DFT results

According to HSE06, TlMgCl3 [Pnma] has a calculated band gap of 5.30 eV.
At the PBE level, CaSeO3 [P21/c] shows a calculated band gap of 3.73 eV.